Simulation summary

crystal; symmetry; case; functional; magnetic moment [Bohr magnetons per atom]; measured
KNi2Pb9; P6/mmm; -; GGA-PBE; 0.00; -
trigonal Nd₂O₂Se; P3̄m1; -2% biaxial strain in the (0001) plane; GGA-PBE; 1.20; -
Sr4Fe2O7; Cmce; -; r²SCAN; 0.00; -
tetragonal V₂ZnO₄; -; +1.2% uniaxial strain along [110]; GGA-PBE; 0.00; -
Cr2VTe4; C2/m; -3% biaxial strain in the (001) plane, other dimensions held; GGA-PBEsol; 0.99; -
trigonal VSSe; P3m1; -; PBE+D3(BJ); 0.15; -
rhombohedral MnCdO₂; R3̄m; +2.4% biaxial strain in the (0001) plane, other dimensions held; r²SCAN; 1.25; -
hexagonal VCrSe₂Te₂; P6̄m2; +3% biaxial strain in the (0001) plane, other dimensions held; GGA-PBE; 0.49; -
trigonal Co₂RhRu; P3m1; +1.5% biaxial strain in the (0001) plane, other dimensions held; GGA-PBE; 0.81; -
weberite-type InNiAg₂F₇; -; -; r²SCAN; 0.00; saturation moment per atom 0.00255 μB (spontaneous moment, extrapolated to 0 K, magnetisation)
L10 NiCo; -; -; GGA-PBEsol; 1.13; Co0.5Ni0.5 (alloy, Fm-3m): saturation moment per atom 1.14 μB
CoPdNi; P3m1; -; GGA-PBEsol; 0.90; -